DFT results

1. Se(10-10)/WS2(0001) heterointerface: r2SCAN+rVV10 with HSE06 band edges valence band offset (Se relative to WS2) 0.14 eV, conduction band offset (Se relative to WS2) 0.21 eV
2. P63/mmc Ti(0001) on Fm-3m HfO2(110): r2SCAN+rVV10 minimum atom–atom distance between film and substrate 1.94 Å, potential step due to the interface dipole 2.82 eV
3. NbGe2 on 4H-SiC(000-1): r2SCAN with HSE06 band edges (remark: this method failed its lab check) Schottky barrier to the conduction band 2.14 eV, Schottky barrier to the valence band 1.00 eV
4. a-Al0.7Zr0.3O1.65/4H-SiC gate stack: r²SCAN (remark: a learned potential made the glass) volumetric mass density of the gate dielectric 3.708 g/cm3, optical dielectric constant of the insulator 3.218
5. hexagonal Co(0001)/trigonal La2O3(0001) interface: r2SCAN+rVV10 minimum atom–atom distance between film and substrate 2.14 Å, potential step due to the interface dipole 1.88 eV
6. V3Si/Si(111) stack, with segregated Ca: r²SCAN interface energy per unit area 0.53 J/m2
7. P-6m2 NbN(10-10) on F-43m ErNiSb(110): r2SCAN+rVV10 (remark: this method failed a lab check: work of separation) W_sep 1.68 J/m2
8. a-Zr0.8Hf0.2O2/Ga2AsSb gate stack: r²SCAN (remark: a learned potential made the glass; this method failed its lab check) volumetric mass density of the gate dielectric 6.106 g/cm3, optical dielectric constant of the insulator 4.510
9. Cu2ZnGeTe4(001)/c-BN(100) heterointerface: r2SCAN+rVV10 with HSE06 band edges valence band offset (Cu2ZnGeTe4 relative to BN) 1.30 eV, conduction band offset (Cu2ZnGeTe4 relative to BN) -4.11 eV
10. ZrGe/GaSb(001) stack: r2SCAN with HSE06 band edges (remark: this method failed its lab check) Schottky barrier to the conduction band 0.34 eV, Schottky barrier to the valence band 0.19 eV
11. HfB12(100)/ZnO(10-10) interface: r2SCAN+rVV10 (remark: this method failed a lab check: work of separation) W_sep 2.45 J/m2
12. In2Se3-oct on CdI2: r2SCAN+rVV10 interlayer binding energy per unit area 10.67 meV Å⁻², interlayer spacing 3.665 Å, interface dipole barrier 0.099 eV